Calculated properties

HISS + transition-state theory with r2SCAN prefactors gives amorphous indium gallium zinc oxide (In:Ga:Zn = 2:2:1 in atomic ratio) with interstitial hydrogen (per-site values, averaged) (remark: a learned potential made the glass; not checked against measurements) a lg(k/s⁻¹) of the lowest-barrier H⁺ hop to a different O at 100 °C, charge state +1 of 4.3, a lg(k/s⁻¹) of the lowest-barrier H⁺ hop to a different O at 250 °C, charge state +1 of 6.6 and a lg(k/s⁻¹) of the lowest-barrier H⁺ hop to a different O at 400 °C, charge state +1 of 8.1.